Computed values

| crystal | system | method | remark | pKa at 25 °C | standard Gibbs energy of reaction at 25 °C [kJ/mol] |
|---|---|---|---|---|---|
| the aqueous equilibrium [Ce(C4H5O6)(H2O)6]³⁺ ⇌ [Ce(C4H4O6)(H2O)6]²⁺ + H⁺ | ligand, in any protonation state: L-tartrate | ωB97M-V/SMD//B3LYP-D4 with no outer waters and a literature proton hydration energy | this method missed its lab check; the method's mean absolute error on like measurements is 4.1 log units | -5.4 | -31.1 |